DFT results

With r2SCAN+rVV10, we obtain for LiSCN (Pnma, No. 62) a pressure derivative of the average refractive index (dn/dP) of 29.42 10⁻³ per GPa, a maximum stress-optic coefficient of 38.03 per TPa, a highest AO figure of merit for longitudinal acoustic waves of 35.1 10⁻¹⁵ s³/kg and a max. Brillouin FOM (n⁷p²/ρv) of 1726.1 10⁻⁹ m² s/kg.